1. methylated amorphous SiO$_2$ with 2.8 × 10¹⁴ Si-CH$_3$/cm² and 1.4 × 10¹⁴ OH/cm² (SiOCH model), reaction Ru(tmm)(CO)3 → Ru(tmm)(CO)2* + CO (Ru(tmm)(CO)3 = tricarbonyl(trimethylenemethane)ruthenium) at a full inhibitor layer of HCOOH (bound by HCOOH + OH* → CHO2* + H2O; 1.4 per nm²), 1.45 nm² slab cell, gas phase at 10 Pa: transition-state theory on rev-vdW-DF2//r2SCAN+rVV10 (remark: not checked against measurements; one patch of a glass that a learned potential made; the slab may have a lower form; with estimated vibrations) Arrhenius activation energy of desorption of the gaseous product (250 °C) 0.17 eV, log10 of the rate constant of desorption of the gaseous product in s⁻¹ (250 °C) 12.4
2. amorphous Si$_3$N$_4$ surface with 4.3 NH$_2$ nm⁻² and 4.3 NH nm⁻², reaction N-H* + Ru(EtCp)(dmpd) → N-Ru(EtCp)* + Hdmpd (Ru(EtCp)(dmpd) = (2,4-dimethylpentadienyl)(ethylcyclopentadienyl)ruthenium), 1.16 nm² slab cell, gas phase at 10 Pa: transition-state theory on HSE06-D3(BJ)//r2SCAN+rVV10 (remark: not checked against measurements; its edge-sharing tetrahedra may be unusually reactive; one patch of a glass that a learned potential made; the slab has a lower form) Arrhenius activation energy of desorption of the gaseous product (250 °C) 1.67 eV, log10 of the rate constant of desorption of the gaseous product in s⁻¹ (250 °C) 4.0
3. amorphous HfO2 with 6.7 OH per nm², reaction O-H* + WF6 → O-WF5* + HF, 1.19 nm² cell, gas at 10 Pa: transition-state theory on HSE06-D3(BJ)//r2SCAN+rVV10 (remark: not checked against measurements; one patch of a glass that a learned potential made) Arrhenius activation energy of desorption of the gaseous product (250 °C) 0.60 eV, log10 of the rate constant of desorption of the gaseous product in s⁻¹ (250 °C) 10.3